Q: What does DFT-r2SCAN give for NiAl3 in Pnma?
A: The Ni-projected mean phonon frequency is 206 cm⁻¹ and the Al-projected mean phonon frequency is 259 cm⁻¹.